Calculated properties

formula & symmetry & theory & field gradient Vzz (Rh) [×10²¹ V/m²] & field gradient's asymmetry (Rh) \\
\hline
Co3Rh2Ir4 & C2/m & r2SCAN & -3.25 & 0.43 \\